BaN₂Ti (I4̄2d) was studied in r2SCAN+SOC, where its electron effective mass equals 1.55 m_e.